DFT results

crystal	space group	case	functional	ΔE_f [eV]
SnSi5C4Ge2	P1, No. 1	V_Ge^× center (next to 4 Si), 24-atom cell, from the pure elements	r2SCAN	0.7